First-principles data

* VMo7 (P4/mmm): PET-OMat-S (machine-learned potential) elastic tensor component C44 86.55 GPa, Poisson's ratio (Hill) 0.311, longitudinal wave speed cL in a polycrystal 6.283 km/s, speed of sound (shear waves, polycrystal) 3.291 km/s, Debye characteristic temperature from elastic data 439.7 K
* InAl3PSb3 (R3m): PET-OMAD-S (machine-learned potential) elastic tensor component C44 23.83 GPa, Poisson's ratio (Hill) 0.280, empirically estimated Vickers hardness 4.141 GPa, longitudinal wave speed cL in a polycrystal 4.526 km/s, speed of sound (shear waves, polycrystal) 2.504 km/s, Debye characteristic temperature from elastic data 273.2 K
* PbGeSi4N8 (I-4): PET-OMat-S (machine-learned potential) elastic tensor component C44 142.9 GPa, Poisson's ratio (Hill) 0.271, longitudinal wave speed cL in a polycrystal 8.105 km/s, speed of sound (shear waves, polycrystal) 4.545 km/s, Debye characteristic temperature from elastic data 672.5 K
* TiNbGaC (P-6m2): PET-OMat-S (machine-learned potential) elastic tensor component C44 114.0 GPa, Poisson's ratio (Hill) 0.230, longitudinal wave speed cL in a polycrystal 6.622 km/s, speed of sound (shear waves, polycrystal) 3.922 km/s, Debye characteristic temperature from elastic data 533.4 K
* Cs2MnF4 (I4/mmm): DFT (r2SCAN) elastic tensor component C44 9.00 GPa, maximum spin magnetic moment on a single atom 4.616 μB, Poisson's ratio (Hill) 0.324, longitudinal wave speed cL in a polycrystal 3.561 km/s, speed of sound (shear waves, polycrystal) 1.816 km/s, Debye characteristic temperature from elastic data 224.4 K
* Mg3Zn3Se4Te2 (P3m1), on the lattice of Mg3Cd3Se4Te2: PET-OMAD-S+D3(BJ) (machine-learned potential) elastic tensor component C44 10.74 GPa, Poisson's ratio (Hill) 0.294, longitudinal wave speed cL in a polycrystal 3.586 km/s, speed of sound (shear waves, polycrystal) 1.938 km/s, Debye characteristic temperature from elastic data 211.5 K
* ZrAgGa (P63/mmc): PET-OMat-S (machine-learned potential) elastic tensor component C44 43.58 GPa, Poisson's ratio (Hill) 0.308, longitudinal wave speed cL in a polycrystal 4.508 km/s, speed of sound (shear waves, polycrystal) 2.374 km/s, Debye characteristic temperature from elastic data 298.5 K
* Ag8Zr (I4/mmm): GFN1-xTB (tight binding) elastic tensor component C44 31.96 GPa, Poisson's ratio (Hill) 0.399, longitudinal wave speed cL in a polycrystal 3.812 km/s, speed of sound (shear waves, polycrystal) 1.563 km/s, Debye characteristic temperature from elastic data 195.4 K
* SrCaPt6In4 (P6/mmm): PET-MAD-S 1.6 (machine-learned potential) elastic tensor component C44 49.65 GPa, Poisson's ratio (Hill) 0.303, longitudinal wave speed cL in a polycrystal 3.950 km/s, speed of sound (shear waves, polycrystal) 2.098 km/s, Debye characteristic temperature from elastic data 254.2 K
* Ba6InAu (I4/mmm): PET-MAD-S 1.6 (machine-learned potential) elastic tensor component C44 7.96 GPa, Poisson's ratio (Hill) 0.282, longitudinal wave speed cL in a polycrystal 2.096 km/s, speed of sound (shear waves, polycrystal) 1.154 km/s, Debye characteristic temperature from elastic data 104.3 K
* LiAg2BiSe4 (I-4): PET-MAD-S 1.6 (machine-learned potential) elastic tensor component C44 11.57 GPa, Poisson's ratio (Hill) 0.412
* Co2PtNiN (P4/mmm), at a pressure of 10 GPa: SevenNet-0 (machine-learned potential) elastic tensor component C44 72.84 GPa, Poisson's ratio (Hill) 0.358, longitudinal wave speed cL in a polycrystal 5.641 km/s, speed of sound (shear waves, polycrystal) 2.655 km/s, Debye characteristic temperature from elastic data 410.1 K
* RhCo3Ni2Pt6 (I4/mmm): DFT (r2SCAN) (remark: doubtful) elastic tensor component C44 126.1 GPa, Poisson's ratio (Hill) 0.298, longitudinal wave speed cL in a polycrystal 4.845 km/s, speed of sound (shear waves, polycrystal) 2.600 km/s, Debye characteristic temperature from elastic data 362.5 K
* ZrTiSi2Se2 (P4mm): DFT (PBEsol) elastic tensor component C44 91.30 GPa, Poisson's ratio (Hill) 0.217, longitudinal wave speed cL in a polycrystal 6.332 km/s, speed of sound (shear waves, polycrystal) 3.808 km/s, Debye characteristic temperature from elastic data 488.8 K
* HfZrPt12In2 (I4/mmm): MACE-MPA-0 (machine-learned potential) elastic tensor component C44 89.36 GPa, Poisson's ratio (Hill) 0.335, longitudinal wave speed cL in a polycrystal 4.218 km/s, speed of sound (shear waves, polycrystal) 2.103 km/s, Debye characteristic temperature from elastic data 275.6 K
* Hg2SiSe4 (I-42m): MACE-MPA-0 (machine-learned potential) elastic tensor component C44 17.31 GPa, Poisson's ratio (Hill) 0.362, longitudinal wave speed cL in a polycrystal 2.483 km/s, speed of sound (shear waves, polycrystal) 1.156 km/s, Debye characteristic temperature from elastic data 125.5 K